Calculated properties

## adsorbate-free Mo (110) facet, C atom (bonded to H and 2 C, and to Mo of the surface; C-C 1.47 Å, C-surface Mo 2.25 Å; one of 2 alike) of intact adsorbed (benzene)(1,3-cyclohexadiene)ruthenium, adsorbate coverage of 0.89 per nm²
PBEsol ΔSCF on r2SCAN+rVV10 geometries results
remark: its lab check passed, but had no case like this; partly dissociated, with a bond stretched by over 18%
core-level C 1s binding energy (from the Fermi level, calibrated to one measured line): 283.91 eV

## (101)-oriented α-cristobalite SiO2 with a single-silanol surface concentration of 4.9 × 10¹⁴ cm⁻², Br atom (in BBr2; bonded to B; one of 2 alike) of the adsorbed product of the step O-H* + BBr3 → O-BBr2* + HBr, adsorbate coverage of 0.61 per nm²
r2SCAN ΔSCF on r2SCAN+rVV10 geometries results
remark: its lab check passed, but had no case like this; the product may have lower forms
core-level Br 3d5/2 binding energy (from the vacuum level of the adsorbate-free surface, calibrated to one measured line): 75.85 eV

## β-phase Si3N4(0001) at coverages of 6.0 NH2 nm⁻² and 6.0 NH nm⁻², reaction N-H* + AlHMe2 → N-AlMe2* + H2 (first ligand exchange), in-plane supercell area of 1.50 nm²
r2SCAN+rVV10 results
highest occupied level of the slab (before the step, relative to vacuum): -4.24 eV
lowest unoccupied level of the slab (before the step, relative to vacuum): -0.54 eV
change in the cell's outward dipole (at the transition state, from the surface before the step): -0.54 e Å

## second saddle point on the aqueous OH⁻/N(CH3)4⁺ cleavage path of the Ge-Si bond of GeH3-SiH3 (cluster model of SiGe), OH⁻ attacking, 3 further explicit waters, etchant at 1 mol/L, its parts already together, direct path with no adduct; at this point: H transfer
B3LYP-D4/C-PCM results
Ge-Si distance (bond to the leaving group): 4.165 Å
magnitude of the imaginary frequency: 1171 cm-1

## hydroxylated hexagonal La2O3(0001) surface at a coverage of 10.0 OH nm⁻², C atom (in C5H7O2; bonded to O and 2 C; one of 2 alike) of reacted acetylacetone (enol) (split into C5H7O2 (on La) and H (on O)), adsorbate coverage of 0.83 per nm²
r2SCAN ΔSCF on r2SCAN+rVV10 geometries results
remark: not checked against measurements; one of several forms of this termination; the surface is metastable, as it has a lower form; other products may be lower; a little less sure, as it converged slowly
core-level C 1s binding-energy shift (relative to C bonded to O and 2 C in gaseous Hacac, C-O 1.25 Å, C-C 1.43 to 1.50 Å): -1.97 eV
final-state (screening) part of the C 1s shift (relative to C bonded to O and 2 C in gaseous Hacac, C-O 1.25 Å, C-C 1.43 to 1.50 Å): -1.24 eV

## gaseous InMe2(AsH3), name: (arsine)dimethylindium
binary-encounter-Bethe (BEB) theory on G0W0 levels//ωB97X-D3(BJ) results
remark: not checked against measurements
total electron-impact ionization cross section at 8 eV: 0.438 Å²
total electron-impact ionization cross section at 10 eV: 1.11 Å²
total electron-impact ionization cross section at 12 eV: 2.12 Å²
total electron-impact ionization cross section at 15 eV: 4.28 Å²
total electron-impact ionization cross section at 20 eV: 8.28 Å²
total electron-impact ionization cross section at 30 eV: 13.5 Å²

## (-111) surface of monoclinic HfO2, originally clean, then Cl-substituted (O replaced by 2 Cl, 0.8 per nm²), recoil ejection of HfCl from the surface, 19.6 eV outward normal kick, whole HfCl moiety with shared ligands, anchored by 5 Hf-O, 1 Hf-Cl and 1 Cl-Hf bonds, Hf 1.77 Å below the highest atom, 1.31 nm² cell, 0 K, 1 trajectory
r2SCAN molecular dynamics results
remark: may be off, as the trajectory didn't conserve energy well
angle of its flight from the normal (as the HfCl2O comes clear): 44 degrees
kinetic energy of its lateral motion (as the HfCl2O comes clear): 0.73 eV
kinetic energy of its rotation and vibration (as the HfCl2O comes clear): 2.96 eV
kinetic energy of the slab (as the HfCl2O comes clear): 2.39 eV
largest displacement in the slab (as the HfCl2O comes clear): 1.05 Å

## reaction IrO(Cp)* → Ir(Cp)* + O* on Ir(100)
harmonic transition-state theory on RPBE//rev-vdW-DF2 results
remark: an adsorbate's ring lies on the surface, and has nearly left its metal
log10 of the forward rate constant in s⁻¹ (200 °C): 3.9
log10 of the forward rate constant in s⁻¹ (300 °C): 5.4
log10 of the forward rate constant in s⁻¹ (400 °C): 6.5

## Ga7AlAs8 (space group F-43m), Mo on Ga's site, an ordered alloy, on the 4a site with 4 As neighbours at a mean 2.46 Å
DD-RSH-CAM results
emission width at 300 K (hole capture at charge 0): 0.24 eV

## zircon-type ZrSiO4, Rh at the Zr position (Rh_{Zr})
G₀W₀@r2SCAN + r2SCAN relaxation energies results
remark: less sure for a partly filled d or f shell; an unsure finite-size correction; the carriers may be the host's own; a charge may not be stable; the host's gap may be too narrow; not converged with the cell's size; not checked against measurements
transition level above valence band (-3/-4): 6.53 eV

## gaseous WCl5(NEt2), name: pentachloro(diethylamido)tungsten
ωB97M-V without VV10//ωB97X-D3(BJ) results
remark: not checked against measurements
mean static electronic polarizability: 28.2 Å³

## amorphous Nb2O5, one N2 molecule
rev-vdW-DF2 on r2SCAN+rVV10 geometries results
remark: not checked against measurements; a learned potential made the glass; in some cells a lower path may be missing
barrier to permeation (highest point of the easiest path through the glass, relative to the free gas, median over 5 cells): 2.03 eV

## non-crystalline Ga-Zn oxide of metal composition Ga:Zn = 1:1, Zn atom (bonded to 4 O; 3.34 Å from the defect) at an O vacancy holding one H (charge +1; as H on metal; the missing O was bonded to 2 Ga and 1 Zn; nearest metals Zn at 1.9 Å, Ga at 2.0 Å, Ga at 3.1 Å, Zn at 3.3 Å and Zn at 3.5 Å)
HSE06 on r2SCAN geometries results
remark: such values missed their lab check; a learned potential made the glass
quadrupole coupling C_Q of ⁶⁷Zn: 26.0 MHz

## β-gallium oxide (space group C2/m, No. 12), Se at the O position (Se_{O}), O site in a shell of 3 Ga, mean radius 1.91 Å, charge states +3 and +2 with net moments of 1 μB and 0 μB respectively
HSE results
remark: one charge is never the lowest (negative U); such energies were too low in their lab check
vertical emission energy if radiative (electron capture at charge +3): 2.17 eV

## gaseous AlH(OEt), name: ethoxohydridoaluminium
binary-encounter-Bethe (BEB) theory on G0W0 levels//ωB97X-D3(BJ) results
remark: this method missed its lab check
peak total electron-impact ionization cross section: 11.3 Å²

## H atom in an interstitial position near the boundary between orthorhombic Hf0.5Zr0.5O2(100) and amorphous Al2O3, depth of 1.4 Å in amorphous Al2O3 from interface 1, 1 O neighbor(s) in charge state +1, 1 Hf and 1 Zr neighbor(s) in charge state -1
HISS results
remark: one site in one model; its depth differs with its charge; the same calculation in HSE06 missed its lab check
transition level above valence band of orthorhombic Hf0.5Zr0.5O2 (+1/-1): 4.93 eV

## alpha-Al2O3 (space group R-3c), Si on Al's site next to Y on Al's site, charge 0, spin 1/2, about C3 symmetry, nucleus: Al with 6 O at 1.77 to 2.11 Å, 2.91 Å from the atom with the most spin, mean of 3 alike
PBEsol on HSE06 geometries results
remark: this charge is never the stable one
quadrupole coupling eQVzz/h of ²⁷Al: -7.86 MHz
net spin on the atom (in its Voronoi cell): 0.000 electrons

## vapor-phase ligand metathesis of ReF6 with SiH2Cl2 giving ReClF5 and SiH2ClF
ωB97M-V//ωB97X-D3(BJ) results
remark: not checked against measurements; strong spin-orbit coupling is left out
activation enthalpy at 298 K (from separated reactants, doublet path): 102.6 kJ/mol

## adsorbate-free Ru (0001) facet, C atom (bonded to H and 2 C, and to Ru of the surface; C-C 1.44 to 1.46 Å, C-surface Ru 2.24 Å) of intact adsorbed Ru(acac)3, adsorbate coverage of 0.63 per nm²
PBEsol ΔSCF on r2SCAN+rVV10 geometries results
remark: its lab check passed, but had no case like this; partly dissociated, with a bond stretched by over 18%
core-level C 1s binding energy (from the Fermi level, calibrated to one measured line): 284.37 eV

## gas-phase insertion TS for Sn(CH3)4 + GeH2 → Sn(GeH2CH3)(CH3)3, on the singlet surface
ωB97X-D3(BJ) results
magnitude of the imaginary frequency: 212 cm-1
total Hirshfeld charge on the first reactant's atoms: 0.12 e

## clean GaAs(110) slab, C atom (bonded to 3 H and N; one of 10 alike) of intact adsorbed Ta(NMe2)5, adsorbate coverage of 0.74 per nm²
PBEsol ΔSCF on r2SCAN+rVV10 geometries results
remark: its lab check passed, but had no case like this
core-level C 1s binding energy (from the vacuum level of the adsorbate-free surface, calibrated to one measured line): 290.33 eV

## hydroxylated wurtzite ZnO(0001) surface with 5.6 OH per nm² in bridge sites, Cl atom (in Cl2Ga; bonded to Ga) of the adsorbed product of the step O-H* + GaCl3 → O-GaCl2* + HCl, adsorbate coverage of 0.92 per nm²
r2SCAN ΔSCF on r2SCAN+rVV10 geometries results
remark: its lab check passed, but had no case like this; the slab has an unscreened polarization field; the slab's own field lowers the top's lines by roughly 0.2 eV against the substrate's; the product may have lower forms
core-level Cl 2p3/2 binding energy (from the vacuum level of the adsorbate-free surface, calibrated to one measured line): 202.44 eV

## wurtzite AlN with Li on 16.7% of the cation sites and P on 16.7% of the cation sites, stress-free, one quasi-random Al32Li8P8N48 cell, uniform polarization reversal through the layered hexagonal structure
GGA-PBEsol results
remark: the same calculation in r2SCAN+rVV10 missed its lab check; real films switch at far lower fields
intrinsic coercive field from the path's steepest slope (forward): 19.1 MV/cm
intrinsic coercive field from the path's steepest slope (backward): 22.5 MV/cm

## diamond (carbon), Sn–Mg defect pair (Sn_{C}–Mg_{C}), charge +2, spin 1, about C3v symmetry, nucleus: C with 4 C at 1.53 to 1.55 Å, 2.37 Å from the atom with the most spin, mean of 3 alike
HSE results
remark: probably depends on the cell's size
isotropic ¹³C hyperfine coupling a: 5.23 MHz
axial ¹³C hyperfine coupling b (A∥ = a + 2b): 1.62 MHz
net spin on the atom (in its Voronoi cell): 0.022 electrons
net s spin on the atom (in its PAW sphere): 0.002 electrons
net p spin on the atom (in its PAW sphere): 0.016 electrons

## wurtzite BeO (space group P63mc), Li on Be's site next to interstitial H, charge 0, Cs symmetry
RPBE at r2SCAN's lattice results
bond length H-O (at the defect): 0.977 Å
distance H···O (to the nearest acceptor that the defect's H faces): 1.895 Å
bond length Li-H (at the defect): 1.673 Å

## baddeleyite (zirconia), Cr at the Zr position (Cr_{Zr}), charge 0, spin 1, about C1 symmetry, nucleus: O with 1 Cr at 1.79 Å and 2 Zr at 2.25 to 2.27 Å, 1.79 Å from the atom with the most spin
HSE results
principal ¹⁷O hyperfine value (smallest in size): -8.24 MHz
principal ¹⁷O hyperfine value (middle in size): 8.94 MHz
principal ¹⁷O hyperfine value (largest in size): 19.0 MHz
core-polarization part of the isotropic ¹⁷O hyperfine coupling: -5.15 MHz

## the reaction CH3CHC* → CH2CHC* + H* on Al-terminated D023-ZrAl3(110)
harmonic transition-state theory on RPBE//rev-vdW-DF2 results
log10 of the forward rate constant in s⁻¹ (200 °C): 0.8
log10 of the forward rate constant in s⁻¹ (300 °C): 2.9
log10 of the forward rate constant in s⁻¹ (400 °C): 4.4
log10 of the backward rate constant in s⁻¹ (300 °C, per site at unit coverages): 4.1

## gaseous Hf((CH3)3CNH)I3
ωB97X-D3(BJ) results
dipole moment: 3.48 D

## anatase-type TiO2 with a clean exposed (101) plane, ordered monolayer of the carboxylic acid C12H22O2 (R-COOH → RCOO* + H*, R = undec-10-enyl, H* on a surface anion), packing density 2.58 molecules/nm², 1 per supercell
r2SCAN+rVV10 on rev-vdW-DF2 geometries results
remark: this kind of calculation missed its lab check; such changes were mostly too negative
change in work function on coating (the step in the vacuum level, with no band bending): -1.27 eV

## one F atom on free-standing pristine monolayer 1H-MoS2
RPBE-D3(0) on r2SCAN+rVV10 geometries results
remark: r2SCAN+rVV10 missed the one such barrier measured; bonds of the sheet break open; partly strain, at r2SCAN+rVV10's lattice constant
energy relative to the free atom (at the transition state for passing through): 2.08 eV
energy relative to ½ F2 (at the transition state for passing through): 3.06 eV

## rhombohedral perovskite lanthanum aluminate, Re at the Al position (Re_{Al})
DD-RSH-CAM results
zero phonon line (electron capture at charge +2): 3.66 eV
relaxation energy (electron capture at charge +2): 1.07 eV
mean phonon energy (electron capture at charge +2): 94 meV
lower bound on the Huang Rhys factor (electron capture at charge +2): 11.3
classical barrier to nonradiative capture (electron capture at charge +2): 1.58 eV
emission peak if radiative (electron capture at charge +2): 2.60 eV

## elementary step MoOBr* + * → MoO* + Br* on Mo5Si3(110) with Si termination
r2SCAN+rVV10//rev-vdW-DF2 results
remark: the same calculation in rev-vdW-DF2 missed its lab check; the barrier may be too low, as DFT didn't follow the whole path
activation barrier from the adsorbed reactant: 1.36 eV